1. a-InGaZnO (In:Ga:Zn = 2:1:3), O atom (neighbours Zn at 1.96 Å (which has 4 O), In at 2.09 Å (5 O), In at 2.13 Å (6 O), In at 2.40 Å (6 O)), quenched sample no. 6, free of defects, convolved with a 1 eV broadening function, energies calibrated on the observed peak of ZnO: r²SCAN with a full core hole (remark: such values missed their lab check; a learned potential made the glass) onset of the O K-edge absorption (where the cross-section reaches 0.25 Mb) 531.71 eV, centroid of the O K-edge absorption (over 528 to 548 eV) 538.43 eV, peak energy of the O K-edge absorption (1st of 2 peaks) 533.1 eV, peak energy of the O K-edge absorption (2nd of 2 peaks) 536.2 eV
2. Pd-site Zr in amorphous Pd₈₀Si₂₀, average over sites: RPBE on r²SCAN geometries (remark: not checked against measurements; a learned potential made the glass; some hops differ from the host atom's; sites were chosen for an easy hop of the host's atom) binding energy to a neighbouring Pd vacancy (positive if they attract) 0.03 eV
3. AlN, vacancy–scandium defect pair (VAl–ScAl), charge -3, atom: Sc with 5 N at 1.94 to 2.65 Å, part of the defect: r²SCAN Bader charge of Sc (ground state) 1.85 e
4. elementary step SiCl₃OH* → SiCl₃* + OH* on the Si-terminated tetragonal WSi₂(112) slab bearing 12.9 O per nm², A = 1.24 nm²: harmonic transition-state theory on rev-vdW-DF2 (remark: this method missed its lab check on clean surfaces' barriers; the surface itself rearranges; the layer rearranges into a higher form than its reference, and a lower one may exist; may include a further rebuilding of the surface; only an estimate, as no saddle converged) log10 of the backward rate constant in s⁻¹ (300 °C, per site at unit coverages) -3.6
5. B1-phase Al₀.₇₅Sc₀.₂₅N with Mg occupying 2.08% and Si occupying 2.08% of cation sites, zero stress, one Al₃₄Sc₁₂SiMgN₄₈ special quasirandom structure (SQS): LDA (remark: not checked against measurements) lattice constant a 4.138 Å
6. HCl on the Si-terminated (110) surface of Mo₃Si precovered with 11.8 N/nm², A = 1.35 nm²: rev-vdW-DF2 (remark: the surface itself rearranges; the layer rearranges into a lower form than its reference; an adsorbed state may be short-lived; may include a further rebuilding of the surface) Cl-H bond length within the adsorbate 1.31 Å
7. aqueous HF etching step breaking the Si-O bond of Si(CH₂Cl)(CH₃)₂-OSiH₃ (silylated oxide or low-k film cluster model), with 3 extra explicit water molecules and 1 M etchant, via an associative route: r²SCAN-D4/SMD//B3LYP-D4 (remark: this method missed its lab check; in ωB97M-V/SMD it lies below a neighboring minimum, so is no barrier from that side) Gibbs energy of the first transition state relative to the separated reactants (Si-F forms and 2 H transfers, 25 °C) 92.2 kJ/mol, Gibbs energy of the second transition state relative to the separated reactants (Si-O breaks and 2 H transfers, 25 °C) 88.2 kJ/mol
8. polar Pca2₁ ZrO₂ containing Pr on 12.5% of cation sites together with compensating O-site vacancies on 3.12% of O sites, zero stress, single Zr₂₈Pr₄O₆₂ SQS, single domain, axis 1 ∥ long axis, axis 3 ∥ P (fluorite reference): GGA-PBEsol (remark: not checked against measurements; the polar phase is strongly distorted) piezoelectric constant e33 -0.01 C/m², piezoelectric constant e31 0.19 C/m², piezoelectric constant e32 -0.51 C/m², piezoelectric constant e15 0.23 C/m², piezoelectric constant e24 0.91 C/m²
9. amorphous SiO₂ with 4.1 OH/nm², band of the wag of CH2 bonded to C and N (mixed with the umbrella of CH3 bonded to C; twist of CH2 bonded to C and N; one mode per cell) at the reacting site after the step O-H* + (O)2Hf(NEtMe)2* → (O)3Hf(NEtMe)* + HNEtMe (earlier: Hf(NEtMe)4 binds at O-H and loses NEtMe as HNEtMe, then the grafted group loses NEtMe as HNEtMe to another O-H), simulation cell of 1.5 nm²: GGA-PBEsol (remark: not checked against measurements; one small patch, and a learned potential made the glass; the product may have lower forms) infrared intensity (per cell, field normal to the surface) 7.7 km/mol
10. indium gallium oxide (amorphous, 2 In per 1 Ga), O atom (bonded to 3 In and 1 Ga; 3.83 Å from the defect) at an O vacancy holding one H (charge -1; as H on metal; the missing O was bonded to 2 In and 1 Ga; nearest metals Ga at 1.8 Å, In at 2.0 Å, In at 2.4 Å, In at 3.4 Å and In at 3.5 Å): r²SCAN (remark: such values missed their lab check; a learned potential made the glass; it may ionize in a larger cell; metals trap two of the electrons, and in HSE06 such forms are almost never as stable as charge +1; includes a lasting rearrangement of the glass) quadrupole coupling C_Q of ¹⁷O -3.62 MHz, field-gradient asymmetry η 0.15
11. SiHBr(a) → SiBr(a) + H(a) on the Si-terminated (110) face of Mo₅Si₃: harmonic transition-state theory on rev-vdW-DF2 (remark: this method missed its lab check on barriers) log10 of the forward rate constant in s⁻¹ (200 °C) 7.0, log10 of the forward rate constant in s⁻¹ (300 °C) 8.0, log10 of the forward rate constant in s⁻¹ (400 °C) 8.7, log10 of the backward rate constant in s⁻¹ (300 °C, per site at unit coverages) 6.0
12. SiHCl₃* ⟶ SiCl₃* + H* on a 17.7 nm⁻² Pt-precovered, Si-terminated PtSi(011) surface (b < a < c), A = 1.58 nm²: harmonic transition-state theory on rev-vdW-DF2 (remark: this method missed its lab check on clean surfaces' barriers; an adsorbed state may be short-lived; it may split as it lands; the saddle is mainly another motion than the bond's breaking; may be too fast, as any rise to the separated fragments isn't counted) log10 of the forward rate constant in s⁻¹ (200 °C) 12.1, log10 of the forward rate constant in s⁻¹ (300 °C) 12.1, log10 of the forward rate constant in s⁻¹ (400 °C) 12.1
13. reactant complex of the gas-phase ligand exchange PtH(CH3)(cod) + AlH3 → PtH2(cod) + AlH2(CH3), singlet; cod: 1,5-cyclooctadiene: PW6B95-D3(BJ)//ωB97X-D3(BJ) (remark: not checked against measurements) enthalpy at 298 K relative to the separated reactants -107.1 kJ/mol
14. Si (001) (2×1 phase, H-capped elsewhere), band of the symmetric Ge-H stretch of GeH3 bonded to Si (one mode per cell) at the reacting site after the step Ge2H6(g) → GeH3* + GeH3* (at the two atoms of one dimer (bare Si and bare Sn)), simulation cell of 2.4 nm²: GGA-PBEsol (remark: the product may have lower forms) mean length of the stretching bonds 1.537 Å
15. Ce-doped wurtzite ZnO with Ce on 2.08% of cation sites and charge-compensating vacancies on 2.08% of cation sites, zero stress, one Zn₄₆CeO₄₈ special quasirandom structure (SQS): r²SCAN+rVV10 (remark: not checked against measurements) electromechanical coupling kt² 9.5 %
16. amorphous In-Zn oxide (In:Zn = 5:1), O atom (bonded to 3 In and 1 Zn; 3.65 Å from the defect) at an O vacancy (charge +2; the missing O was bonded to 2 In and 1 Zn; nearest metals Zn at 2.3 Å, In at 2.3 Å, In at 2.5 Å, Zn at 3.0 Å and Zn at 3.1 Å): r²SCAN (remark: such values missed their lab check; a learned potential made the glass) quadrupole coupling C_Q of ¹⁷O 1.27 MHz, field-gradient asymmetry η 0.81